First-principles data

Formula & System & Functional & Remark & Result \\
\hline
(2×2)-O_fcc/Pt(111) at θ_O = 0.25 & C atom (in C2H3O; bonded to 3 H and C) of reacted acetic acid (split into C2H3O (on O and Pt) and OH (on Pt)), surface coverage 0.94 nm⁻² & RPBE ΔSCF on r²SCAN+rVV10 geometries & not checked against measurements; other products may be lower & work-function-corrected C 1s BE shift (adsorbate-free surface Φ added) relative to C bonded to 3 H and C in gas-phase AcOH -1.47 eV \\
the gas-phase protolysis AlHF2 + H2 → AlH2F + HF & - & PW6B95-D3(BJ)//ωB97X-D3(BJ) & - & ΔH of reaction at 298 K 174.4 kJ mol⁻¹ \\
reaction cyclo[C(CHCH2)CHCHCHCH]* → cyclo[C(CCH2)CHCHCHCH]* + H* on Ru/Si-terminated CsCl-type RuSi(110) precovered with 14.4 Si per nm² & cell cross-section 0.97 nm^2 & r²SCAN+rVV10//rev-vdW-DF2 & the same calculation in rev-vdW-DF2 missed its lab check on clean surfaces' barriers; the barrier may be too high, as the path starts above the reactants' lowest state; the surface itself rearranges; the layer rearranges into a higher form than its reference, and a lower one may exist & ΔE$_{TS}$ relative to the clean surface (gas-phase reference for both) 0.64 eV \\
otherwise clean InN(11$\bar{2}$0) surface & reaction H* + H* → H2(g) (recombinative desorption) at two bonded surface atoms (In-H and N-H), periodic surface cell, 1.40 nm² & RPBE//r²SCAN+rVV10 & r2SCAN+rVV10 missed its lab check on barriers & activation energy 2.00 eV; activation energy of the reverse reaction starting from the adsorbed products 0.89 eV \\